Calculated properties

Task: estimate the DD-PBE0 on HSE06 geometries result for a vacant tin site (Va_Sn) in tetragonal rutile SnO2 (charge -2, spin 1, about Ci symmetry, nucleus: Sn with 6 O at 2.02 to 2.08 Å, 2.07 Å from the atom with the most spin, mean of 2 alike) (remark: this charge is never the stable one; the isotropic part lacks core polarization).
Answer: a_iso(¹¹⁹Sn) 117 MHz and anisotropic ¹¹⁹Sn hyperfine coupling constant b (A∥ = a + 2b) 2.67 MHz